Si(111)-H (one H per top Si atom) with Cl substituted for H at 5.2 nm⁻², one impact of a neutral 50 eV Ar atom, incident along the surface normal, aim point 0.1 Å from the topmost Si, trajectory 0.10 Å from H (1.5 Å above the top) and 0.10 Å from a top Si, T = 0 K, at peak force on the projectile by DFT-r2SCAN (remark: not checked against measurements; one trajectory, not a mean) => potential energy V (zero for the slab at rest with the projectile far away) 12.64 eV